DFT results

According to transition-state theory on ωB97M(2)//PBE0-D3(BJ), the gas-phase reaction PI3 + NH3 → PI2(NH2) + HI (remark: not checked against measurements; the barrier from the reactants' complex may be much higher) has a log10 of the rate per molecule in s⁻¹ under 100 Pa of the co-reactant (200 °C) of -1.0, a log10 of the rate per molecule in s⁻¹ under 100 Pa of the co-reactant (300 °C) of -0.3 and a log10 of the rate per molecule in s⁻¹ under 100 Pa of the co-reactant (400 °C) of 0.2.
According to rev-vdW-DF2//r²SCAN+rVV10, the reaction O-H* + Ru(EtCp)2 → O-Ru(EtCp)* + EtCpH (Ru(EtCp)2 = bis(ethylcyclopentadienyl)ruthenium) at a full inhibitor layer of acetylacetone (enol) (bound by Hacac + OH* → C5H7O2* + H2O; 3.0 per nm²), less one molecule per cell, on hydroxylated m-ZrO<sub>2</sub>(-111) slab carrying 4.5 bridging OH per nm² (1.33 nm² supercell) (remark: not checked against measurements; the reference layer relaxed to a lower form) has a reaction energy (from the separated reactants to the adsorbed products) of 1.28 eV and a reaction energy (from the separated reactants to the separated products) of 1.43 eV.
At the HSE06//r²SCAN+rVV10 level, the removal of one surface atom as GaBr3(g) on amorphous InGaZnO<sub>4</sub> with 12.0 HBr nm⁻² adsorbed on the clean surface (1.16 nm² surface cell) (remark: not checked against measurements; a rebuilt layer, which a real surface needn't reach; an upper bound; one patch of a glass that a learned potential made) shows a removal energy (at the easiest site found, with any ligands taken from the surface) of 1.26 eV.
At the rev-vdW-DF2 level, adsorbed C<sub>6</sub>H<sub>6</sub> on the Si-terminated (112) surface of tetragonal MoSi<sub>2</sub> (surface cell area 1.24 nm²) (remark: the surface itself rearranges; at best metastable in rev-vdW-DF2; a forced packing, past saturation; lies above a mixture of thinner and denser layers in rev-vdW-DF2) shows a work function (2.4 per nm²) of 4.13 eV and a mean Bader charge per adsorbate (2.4 per nm²) of -1.06 e.
At the r²SCAN with half a core hole level, an O atom (neighbours In at 2.12 Å (which has 5 O), In at 2.14 Å (5 O), In at 2.16 Å (6 O), In at 2.34 Å (7 O)) in amorphous In-Ga oxide (In:Ga = 3:1) (defect-free, quenched sample 1, 1 eV broadening, energy scale calibrated to ZnO's measured peak) (remark: not checked against measurements; a learned potential made the glass) shows a peak cross-section of the O K-edge absorption (1st of 2 peaks) of 1.06 Mb and a peak cross-section of the O K-edge absorption (2nd of 2 peaks) of 0.99 Mb.
According to LDA, tetragonal (P42/nmc) Hf0.5Zr0.5O2 with Be on 3.12% of the cation sites and compensating vacancies on 1.56% of the O sites (clamped to the polar phase's (001) plane at 0% biaxial strain, in its own lowest orientation, one quasi-random Zr16Hf15BeO63 cell) (remark: the same calculation in r2SCAN+rVV10 missed its lab check; the tetragonal cell is distorted, and is tetragonal only on average) has a mean static permittivity (at fixed strain) of 33.8, a static permittivity normal to the film (at fixed strain, with its fourfold axis in the film's plane) of 38.4, a lowest principal static permittivity (at fixed strain) of 20.0, a middle principal static permittivity (at fixed strain) of 37.1 and a highest principal static permittivity (at fixed strain) of 44.3.
According to ωB97M-V//ωB97X-D3(BJ), the gas-phase dissociation ZnMe(SMe)⁻ → ZnMe + SMe⁻ (remark: not checked against measurements; the ion is at best metastable) has a dissociation energy at 0 K of 1.58 eV.
At the PBEsol level, a single W adatom on Mo(110) with In in a quarter of its top layer (remark: not checked against measurements; the added element's arrangement is assumed) shows a hopping diffusion barrier in the easiest direction of 2.244 eV and a barrier for exchange with a surface atom of 2.342 eV.
According to HSE06 on r²SCAN geometries, C_Si at the extrinsic Frank partial in cubic Si (Fd-3m) (Burgers vector 1/3⟨111⟩, line along ⟨110⟩, fault plane (111), core structure: 5/7 ring, with every atom fourfold, one defect per 15.4 Å of line) (remark: not checked against measurements) has a most stable charge state (at the core, Fermi level at mid-gap) of 0.00 e and a most stable charge state (in the bulk, Fermi level at mid-gap) of 0.00 e.
At the ωB97X-D3(BJ) level, the transition state of the gas-phase reaction MoOCl4 + Si(OH)2(OSiH3)2 → MoO(OSi(OH)(OSiH3)2)Cl3 + HCl (singlet path; second reactant: a molecular model of a geminal silanol; surface modeled: silica) shows a Mo-Cl distance (breaking bond) of 2.74 Å, a Mo-Cl Mayer bond order (breaking bond) of 0.53, a H-O distance (breaking bond) of 1.22 Å, a H-O Mayer bond order (breaking bond) of 0.37, a Mo-O distance (forming bond) of 2.01 Å and a Mo-O Mayer bond order (forming bond) of 0.60.
According to ωB97X-D3(BJ), gaseous B2(OH)4⁺ (doublet, cation of: tetrahydroxydiboron) (remark: the ion is at best metastable) has a B-O bond length of 1.315 Å, a O-H bond length of 0.969 Å and a B-B distance of 2.084 Å.
At the B2GP-PLYP-D3(BJ)//ωB97X-D3(BJ) level, the gas-phase dissociative ionization e⁻ + SbH2(tBu) → SbH2⁺ + tBu + 2 e⁻ (remark: not checked against measurements) shows a thermochemical threshold energy at 0 K of 10.66 eV.